Simulation summary

formula	symmetry	system	functional	remark	result
monoclinic ordered Mg0.5Zn0.5O	Pm, #6	-	LDA	-	m_e* 0.26 m_e
Ga2PAs	P3m1	on the lattice of In2PAs	GGA-PBE	-	average nearest-neighbor distance 2.601 Å; mean Ga-site bond distance (CN = 4) 2.630 Å
trigonal Bi6 Se1 Te5	P3m1, #156	+1% uniaxial strain along [1-100]	GFN1-xTB (tight binding)	-	average volume per atom 30 Å³/atom
alpha-tin monoxide	-	-	LDA	doubtful: it includes the strain energy of another functional's geometry	energy relative to the Cmce phase -142.7 meV atom⁻¹